RbGaH4 (space group F-43m), -0.5% biaxial strain in the (111) plane; r2SCAN meta-GGA; lattice constant a 7.534 Å; density 2.474 g/cm³; mean distance to the nearest neighbour 1.839 Å; shortest distance from Rb to its first shell of neighbours 3.126 Å; longest distance from Rb to its first shell of neighbours 3.139 Å; strain normal to the (111) plane 0.374 %
A15 V3Sn (space group Pm-3n), +0.5% biaxial strain in the (001) plane; r2SCAN meta-GGA (remark: without LO-TO splitting); top optical phonon 264 cm⁻¹
MnAu2 (space group I4/mmm); LDA (VWN); net moment 1.33 μB per atom [lab value: saturation moment per atom 1.16 μB (tetragonal, in a saturating field, field-induced ferromagnetic state, extrapolated to infinite field and 0 K, magnetization)]
cesium rubidium iodide CsRb2I3 (space group P-3m1); HSE06+BSE; refractive index at 589 nm with excitons 1.890